Computed values

Formula  Case  Method  Remark  Stable charge state at EF = VBM of β-Ga2O3 [e]  Equilibrium charge state for EF at EC of β-Ga2O3 [e]
O vacancy with 2 N in place of 2 O beside it near the interface of amorphous Al2O3 on β-Ga2O3(-201)  d_int = 1.1 Å (in a-Al2O3, from interface #1)  HISS  one site in one model; shallow levels aren't counted; involves a charge at which two N have bonded as N2 or its anion; the defect moves or rebonds away from this site; includes a wider rearrangement of the stack; a more oxidized form may be more stable  4  0.00
O vacancy near the amorphous SiO2/β-Ga2O3(-201) interface  site 6.1 Å inside β-Ga2O3, measured from interface 1, coordinated by 4 Ga  TASK  one site in one model; shallow levels aren't counted  2  0.00